crystal, symmetry, functional, result
HgNiC4N4S4, I-4, DFT (PBEsol), max. atomic spin moment ms 1.421 μ_B
Li2TeS4, I-42m, DD-RSH-CAM, theoretical min. direct gap 3.540 eV